Calculations on substitutional In at the Si site 1.9 Å below the Co/Si-terminated CoSi2(110) surface with rev-vdW-DF2 yield a height of In relative to the top atomic plane of the clean surface of -1.77 Å, an In displacement from the ideal lattice site of 0.10 Å, a minimum In–Co interatomic distance of 2.48 Å, a minimum In–Si interatomic distance of 2.69 Å, a q_Bader(In) of 0.48 e and a maximum host-atom displacement Δr_max of 0.29 Å.